ZnSnO3 (C2/m) | SevenNet-l3i5 (machine-learned potential) | mean atomic volume: 14.3 Å³ per atom